First-principles data

With r²SCAN+rVV10//PBE0-D3(BJ), we obtain for the gas-phase reaction CH3CH(CH3)NH2 → CH3CHCH2 + NH3 (remark: the same calculation in ωB97M-V missed its lab check on main-group barriers) an activation enthalpy ΔH‡ at 298 K, one step of 275.1 kJ/mol.
Calculations on the gas-phase reaction Al(CH3CH(CH2)CH3)2(iPr-amd) → AlH(CH3CH(CH2)CH3)(iPr-amd) + CH3C(CH2)CH3 (iPr-amd: N,N'-diisopropylacetamidinate) with r²SCAN-D4//PBE0-D3(BJ) (remark: the same calculation in ωB97M-V missed its lab check on main-group barriers) yield an activation enthalpy ΔH‡ at 298 K, one step of 170.3 kJ/mol.
Calculations on the gas-phase reaction SnCl3(OtBu) → SnCl3(OH) + Me2C=CH2 with PBE0-D3(BJ) (remark: not checked against measurements) yield a ΔH‡_298K for a single step of 203.1 kJ/mol and a molar entropy of activation for one step at 298 K and 1 bar of 20 J/(mol K).
Calculations on the gas-phase reaction Ti(N(CH3)2)2Cl2 → Ti(CH3NCH2)Cl2 + HN(CH3)2 with r²SCAN+rVV10//PBE0-D3(BJ) (remark: the same calculation in ωB97M-V missed its lab check on main-group barriers; the saddle lies below the separated products) yield an activation enthalpy ΔH‡ at 298 K, one step of 150.8 kJ/mol.
With ωB97M-V//PBE0-D3(BJ), we obtain for the gas-phase reaction W(NEtMe)6 → W(NHMe)(NEtMe)5 + C2H4 (remark: not checked against measurements) a ΔH‡_298K for a single step of 270.8 kJ/mol, an activation Gibbs energy ΔG‡ at 298 K and 1 bar for a single step of 276 kJ/mol, an activation Gibbs energy ΔG‡ at 500 K and 1 bar for a single step of 278 kJ/mol and an activation Gibbs energy ΔG‡ at 700 K and 1 bar for a single step of 279 kJ/mol.
With ωB97M(2)//PBE0-D3(BJ), we obtain for the gas-phase reaction AlH2(NiPr2) → AlH3 + iPrN=CMe2 (remark: not checked against measurements; the saddle lies below the separated products) a ΔH‡_298K for a single step of 129.3 kJ/mol.
Calculations on the gas-phase reaction AlCl2(OtBu) → AlCl2(OH) + Me2C=CH2 with PBE0-D3(BJ) (remark: not checked against measurements) yield a ΔH‡_298K for a single step of 226.2 kJ/mol and a molar entropy of activation for one step at 298 K and 1 bar of 12 J/(mol K).
With ωB97M-V, we obtain for the gas-phase reaction WOBr4 + NH3 → WOBr3(NH2) + HBr (remark: not checked against measurements; the program warned about an electronic state; the barrier from the reactants' complex may be much higher) an enthalpy of activation at 298 K (one step, relative to separated reactants) of 60.9 kJ/mol, a single-step activation free energy from separated reactants at 298 K and 1 bar of 105 kJ/mol, a single-step activation free energy from separated reactants at 500 K and 1 bar of 135 kJ/mol, a single-step activation free energy from separated reactants at 700 K and 1 bar of 166 kJ/mol and an activation entropy at 298 K and 1 bar for a single step, relative to separated reactants of -147 J/(mol K).
Calculations on the gas-phase reaction GaH3 + H2S → GaH2(SH) + H2 with ωB97M-V//PBE0-D3(BJ) (remark: not checked against measurements; the barrier from the reactants' complex may be much higher) yield an enthalpy of activation at 298 K (one step, relative to separated reactants) of 38.0 kJ/mol, a single-step activation free energy from separated reactants at 298 K and 1 bar of 77 kJ/mol, a single-step activation free energy from separated reactants at 500 K and 1 bar of 103 kJ/mol and a single-step activation free energy from separated reactants at 700 K and 1 bar of 128 kJ/mol.
With r²SCAN-D4//PBE0-D3(BJ), we obtain for the gas-phase reaction BaCp2 + H2O → BaCp(OH) + CpH (remark: not checked against measurements; the saddle lies below the separated products; the barrier from the reactants' complex may be much higher) an enthalpy of activation at 298 K (one step, relative to separated reactants) of 6.5 kJ/mol.
Calculations on the gas-phase reaction Hf(NMe2)4 + NH3 → Hf(NH2)(NMe2)3 + HNMe2 with ωB97M-V//PBE0-D3(BJ) (remark: not checked against measurements; the barrier from the reactants' complex may be much higher) yield an enthalpy of activation at 298 K (one step, relative to separated reactants) of 8.7 kJ/mol, a single-step activation free energy from separated reactants at 298 K and 1 bar of 61 kJ/mol, a single-step activation free energy from separated reactants at 500 K and 1 bar of 95 kJ/mol and a single-step activation free energy from separated reactants at 700 K and 1 bar of 127 kJ/mol.
Calculations on the gas-phase conversion of Al(CH3)2Cl to Al(SiHCl2)(CH3)Cl via silylation by SiH2Cl2 with release of CH4 with CCSD(T)//ωB97X-D3(BJ) (remark: not checked against measurements) yield an activation enthalpy at 298 K relative to the separated reactants on the singlet surface of 150.0 kJ/mol.
Calculations on the gas-phase abstraction SiH2I2 + SiH3 → SiH2I + SiH3I with PBE0-D3(BJ)//ωB97X-D3(BJ) (remark: the same calculation in ωB97M-V missed its lab check on activation energies) yield an activation enthalpy ΔH‡ at 298 K for the doublet pathway from isolated reactants of 5.6 kJ/mol.
With PBE0-D3(BJ)//ωB97X-D3(BJ), we obtain for the gas-phase reaction H2O + Si(OH)3(Si(OH)3) → SiH(OH)3 + Si(OH)4 (second reactant: a molecular model of an oxygen vacancy, which is an Si-Si bond; surface modeled: silica) (remark: not checked against measurements) an activation enthalpy at 298 K relative to the separated reactants on the singlet surface of 116.4 kJ/mol.
With r²SCAN-D4//ωB97X-D3(BJ), we obtain for the gas-phase conversion of GeH4 to GeH3SiH3 via silylation by SiH4 with release of H2 (remark: not checked against measurements) an activation enthalpy at 298 K relative to the separated reactants on the singlet surface of 266.6 kJ/mol.
Calculations on the gas-phase reaction SiH3Et → SiH2 + C2H6 with ωB97M(2)//PBE0-D3(BJ) (remark: the same calculation in ωB97M-V missed its lab check) yield a ΔH‡_298K for a single step of 296.6 kJ/mol.
Calculations on the gas-phase reaction Ni(MeCp)2 + H2 → Ni(MeCp)H + MeCpH with CCSD(T)//PBE0-D3(BJ) (remark: not checked against measurements; the saddle lies below the separated products; the program warned about an electronic state; oxidative addition wasn't searched) yield an enthalpy of activation at 298 K (one step, relative to separated reactants) of 177.2 kJ/mol.
Calculations on the gas-phase reaction MoCl4(PMe3)2 + H2 → MoHCl3(PMe3)2 + HCl with PBE0-D3(BJ) (remark: not checked against measurements; oxidative addition wasn't searched) yield an enthalpy of activation at 298 K (one step, relative to separated reactants) of 104.1 kJ/mol and an activation entropy at 298 K and 1 bar for a single step, relative to separated reactants of -121 J/(mol K).
With optB88-vdW//PBE0-D3(BJ), we obtain for the gas-phase reaction Al(CH3CH(CH2)CH3)I2 → AlHI2 + CH3C(CH2)CH3 (remark: the same calculation in ωB97M-V missed its lab check on main-group barriers; the saddle lies below the separated products) an activation enthalpy ΔH‡ at 298 K, one step of 93.9 kJ/mol.
Calculations on the gas-phase reaction Mo(O)Et4 → Mo(O)HEt3 + C2H4 with PBE0-D3(BJ)//ωB97M-V (remark: not checked against measurements) yield a ΔH‡_298K for a single step of 100.4 kJ/mol.
With ωB97M-V//ωB97X-D3(BJ), we obtain for the gas-phase oxidative addition Pt(CH3)2(cod) + SiH2Cl2 → PtH(SiHCl2)(CH3)2(cod) (cod: 1,5-cyclooctadiene) (remark: this method missed its lab check on activation energies) an activation enthalpy at 298 K relative to the separated reactants on the singlet surface of 44.3 kJ/mol.
With ωB97M-V//PBE0-D3(BJ) in PySCF, we obtain for the gas-phase reaction SnH3(NEt2) → SnH2 + HNEt2 (remark: not checked against measurements) a ΔH‡_298K for a single step of 188.9 kJ/mol.
With ωB97M-V//ωB97X-D3(BJ), we obtain for the gas-phase silylation SiH3N(CH3)2 + SiH4 → Si2H6 + HN(CH3)2 (remark: not checked against measurements) an activation enthalpy at 298 K relative to the separated reactants on the singlet surface of 173.9 kJ/mol.
Calculations on the gas-phase ligand-exchange reaction BCl3 + SiH3N(CH3)2 → BCl2N(CH3)2 + SiH3Cl with ωB97M-V//ωB97X-D3(BJ) (remark: not checked against measurements) yield an activation enthalpy at 298 K relative to the separated reactants on the singlet surface of -29.5 kJ/mol.
Calculations on the gas-phase reaction Ir(Me-amd)(C2H4)2 + NH3 → Ir(NH2)(C2H4)2 + HMe-amd (Me-amd: N,N'-dimethylacetamidinato) with CCSD(T)//PBE0-D3(BJ) (remark: not checked against measurements; the saddle lies below the separated products; the reactants first form a complex; the barrier from the reactants' complex may be much higher) yield an enthalpy of activation at 298 K (one step, relative to separated reactants) of -7.1 kJ/mol.
With rev-vdW-DF2//PBE0-D3(BJ), we obtain for the gas-phase reaction Al(CH3CH(CH2)CH3)2(CH2CHCH2) → AlH(CH3CH(CH2)CH3)(CH2CHCH2) + CH3C(CH2)CH3 (remark: the same calculation in ωB97M-V missed its lab check on main-group barriers; a bond opens before this saddle, over an unknown barrier) an activation enthalpy ΔH‡ at 298 K, one step of 91.9 kJ/mol.
With ωB97M-V//PBE0-D3(BJ), we obtain for the gas-phase reaction ScEt3 → ScHEt2 + C2H4 (remark: not checked against measurements; the saddle lies below the separated products) a ΔH‡_298K for a single step of 75.8 kJ/mol, an activation Gibbs energy ΔG‡ at 298 K and 1 bar for a single step of 83 kJ/mol, an activation Gibbs energy ΔG‡ at 500 K and 1 bar for a single step of 86 kJ/mol and an activation Gibbs energy ΔG‡ at 700 K and 1 bar for a single step of 89 kJ/mol.
Calculations on the gas-phase reaction Hf(NHtBu)(NMe2)3 → Hf(NH2)(NMe2)3 + Me2C=CH2 with ωB97M(2)//PBE0-D3(BJ) (remark: not checked against measurements) yield a ΔH‡_298K for a single step of 292.7 kJ/mol.
Calculations on the gas-phase reaction Pb(OEt)4 → PbH(OEt)3 + MeCHO with ωB97M-V//PBE0-D3(BJ) (remark: not checked against measurements) yield a ΔH‡_298K for a single step of 180.3 kJ/mol, an activation Gibbs energy ΔG‡ at 298 K and 1 bar for a single step of 184 kJ/mol, an activation Gibbs energy ΔG‡ at 500 K and 1 bar for a single step of 185 kJ/mol and an activation Gibbs energy ΔG‡ at 700 K and 1 bar for a single step of 186 kJ/mol.
Calculations on the gas-phase reaction HfCp2Cl2 + Si(OH)3(Si(OH)3) → Hf(Si(OH)3)Cp2Cl + SiCl(OH)3 (second reactant: a molecular model of an oxygen vacancy, which is an Si-Si bond; surface modeled: silica) with ωB97M-V//ωB97X-D3(BJ) (remark: not checked against measurements; another of the model's groups binds in the highest saddle, which may lie too low) yield an activation enthalpy at 298 K relative to the separated reactants on the singlet surface of 97.2 kJ/mol.
Calculations on the gas-phase reaction cyclo[C(CH3)(SiH3)CHCHCHCH] → cyclo[CH(CH3)CHCHCHCH] + SiH2 with r²SCAN-D4//ωB97M-V (remark: the same calculation in ωB97M-V missed its lab check on main-group barriers; the saddle lies below the separated products) yield an activation enthalpy ΔH‡ at 298 K, one step of 255.2 kJ/mol.
Calculations on the gas-phase reaction Al(CH3)2Br → Al(CH2)Br + CH4 with optB88-vdW//PBE0-D3(BJ) (remark: the same calculation in ωB97M-V missed its lab check on main-group barriers) yield an activation enthalpy ΔH‡ at 298 K, one step of 307.2 kJ/mol.